DFT results

Calculations on a substitutional Li impurity at the Zr site in ZrHfO₄ in P2₁ (alloy with an ordered atomic arrangement) with HSE06 yield a most positive stable charge of 2 e and a lowest thermodynamically stable charge state of -3 e.
Calculations on an Al interstitial defect in cubic CdMg₃Te₄ in P4̄3m (alloy with an ordered atomic arrangement) with DD-RSH-CAM (remark: a lower state may be missing; a further charge may be stable; this method missed its lab check) yield a most positive stable charge of 3 e and a lowest thermodynamically stable charge state of -1 e.